Computed values

formula & system & theory & remark & result \\
\hline
Ga dangling bond (backed by three N) with added SH near the interface of Al2O3 on Al0.25Ga0.75N(0001) & 0.8 Å deep in Al$_{0.25}$Ga$_{0.75}$N, interface 1, Ga-face (0001) Al$_{0.25}$Ga$_{0.75}$N/Al$_{2}$O$_{3}$ & r2SCAN & one site in one model; the glass itself may hold the carrier; a lower structure may be missing; the passivant also bonds to other atoms; the passivant doesn't stay bonded at the defect; the defect moves or rebonds away from this site; a nearby site is lower; a lower state of another sort isn't counted; its depth differs with its charge; the same calculation in HSE06 missed its lab check & +2/+1 trap level above the Al$_{0.25}$Ga$_{0.75}$N valence band edge 0.43 eV; +1/0 trap level above the Al$_{0.25}$Ga$_{0.75}$N valence band edge 0.48 eV \\
O vacancy near the interface of SiO$_{2}$ on polar Al$_{0.25}$Ga$_{0.75}$N surfaces & Al$_{0.25}$Ga$_{0.75}$N(000-1)/a-SiO$_{2}$, N face, interface 2, 2.7 Å into a-SiO$_{2}$, site coordinated by 2 Si & HSE06 & one site in one model; a metastable level; not converged with the cell's size; this method missed its lab check & +1/0 trap level above the Al$_{0.25}$Ga$_{0.75}$N valence band edge 2.58 eV; E$_{c}$ − E(+1/0), Al$_{0.25}$Ga$_{0.75}$N 1.14 eV; E(+1/0) − E$_{V}$, with E$_{V}$ of amorphous SiO$_{2}$ 3.43 eV; conduction band minimum of amorphous SiO$_{2}$ minus the (+1/0) charge transition level 4.04 eV \\